DFT (r2SCAN) predicts that the bound N–vacancy pair, with the vacancy on the Si site, in IrSi (Pnma, #62) (N next to 4 Ir, host Ir displaced off the lattice sites, including the vacancy's formation, N taken from N2 gas, removed Si referred to the pure element) (remark: not checked against measurements) has a heat of solution without zero-point correction of 4.26 eV and a dissolution energy including zero-point vibrational energy of 4.29 eV.

RPBE on r2SCAN geometries predicts that an extra Nb atom in amorphous Ru50Ta50 (relaxed from the largest voids, mean over sites) (remark: not checked against measurements; a learned potential made the glass) has an incorporation energy with respect to bulk Nb of 0.68 eV.

PBEsol on r2SCAN geometries gives amorphous TaN with one added Ir atom (initial guess: largest voids, structure relaxed, mean across sites) (remark: not checked against measurements; a learned potential made the glass; the glass settled further at some sites) an incorporation energy with respect to bulk Ir of 0.51 eV.

optB86b-vdW on r2SCAN geometries predicts that interstitial Co in Nb4N3 (I4/mmm) (remark: not checked against measurements) has an E_sol(Co) vs. bulk Co of 2.18 eV.

PBEsol on r2SCAN geometries gives amorphous Ru50Ta50 with one added Rh atom (initial guess: largest voids, structure relaxed, mean across sites) (remark: not checked against measurements; a learned potential made the glass) an incorporation energy with respect to bulk Rh of -0.16 eV.

PBEsol on rescaled r2SCAN geometries gives interstitial Ar in TiN (Fm-3m) (most stable site, Ar taken from Ar gas) (remark: not checked against measurements; the small cell strains the interstitial, raising its energy) a heat of solution without zero-point correction of 14.17 eV and a solution energy with zero-point vibrational energy (ZPVE) evaluated at the r2SCAN level of 14.22 eV.

rev-vdW-DF2 on r2SCAN+rVV10 geometries gives one H2 molecule in BSG oxide with a 4:15 B-to-Si atomic ratio (simulation cell Si30B8O72) (site of lowest insertion energy in one supercell, nearest atom of the unperturbed glass 2.95 Å from its center, tightest contact H–O 2.78 Å) (remark: not checked against measurements; the glass is a bond-switching model) a dissolution energy (referenced to the free gas, negative if favorable) of -0.14 eV.

DFT (r2SCAN) gives the bound H–vacancy pair, with the vacancy on the C site, in Mo2C (Pbcn, #60) (H coordination: 6 Mo, incl. E_f(V_C) vs. elemental C, H source: H2 gas) (remark: not checked against measurements) a heat of solution without zero-point correction of 0.57 eV and a dissolution energy including zero-point vibrational energy of 0.60 eV.

r2SCAN on r2SCAN+rVV10 geometries gives one He atom in amorphous organosilicate dielectric (SiCOH) with a CH2 bridge fraction of 0.25 (model composition Si32C16O48H32) (site of lowest insertion energy in one supercell, nearest atom of the unperturbed glass 2.57 Å from its center, tightest contact He–H 2.59 Å) (remark: not checked against measurements; the glass is a bond-switching model) a dissolution energy (referenced to the free gas, negative if favorable) of 0.00 eV.

PBEsol on r2SCAN geometries gives Pt on Al's site in CuAl2 (I4/mcm) (rich limits set by the pure elements or spontaneous vacancies, ignoring other compounds) (remark: not checked against measurements) a defect formation energy of dissolved Pt, Cu-rich chemical potentials, bulk Pt reference of -1.00 eV and a defect formation energy of dissolved Pt, Al-rich chemical potentials, bulk Pt reference of -0.74 eV.

rev-vdW-DF2 on r2SCAN+rVV10 geometries gives one H2 molecule in amorphous MgSiO3 (at one cell's lowest site, centred 2.43 Å from the nearest atom of the undisturbed glass, closest contact H to O 2.19 Å) (remark: not checked against measurements; a learned potential made the glass) a dissolution energy (referenced to the free gas, negative if favorable) of -0.09 eV.

PBE0-D3(BJ) on r2SCAN+rVV10 geometries gives one triplet O2 molecule in H-containing amorphous SiOCN (11 at.% H, simulated as Si40O40N18C10H14) (site of lowest insertion energy in one supercell, nearest atom of the unperturbed glass 2.92 Å from its center, tightest contact O–H 2.56 Å) (remark: not checked against measurements; the glass is a bond-switching model; the search can miss sites where the gas takes an electron or reacts) a dissolution energy (referenced to the free gas, negative if favorable) of -0.26 eV.